First-principles data

ThPtSn (F-43m)
functional: DFT (PBEsol)
volume: 25 Å³/atom

CdHgZnSe3 (Imm2), -1.5% uniaxial strain along [100]
functional: DFT (PBEsol)
volume: 26 Å³/atom